- monoclinic HfO2(-111) hydroxylated to 2.3 bridged and 2.3 terminal OH groups/nm², surface O atom (bonded to 3 Hf, and to Si of the adsorbate; 1.4 Å below the adsorbate-free surface's top heavy atom) beside intact adsorbed SiH3(NMe2), adsorbed at an areal density of 0.76/nm²: r²SCAN+rVV10 shortest O–Hf bond 2.17 Å, maximum O–Hf bond length 2.24 Å, O–Si bond length to the adsorbate 1.80 Å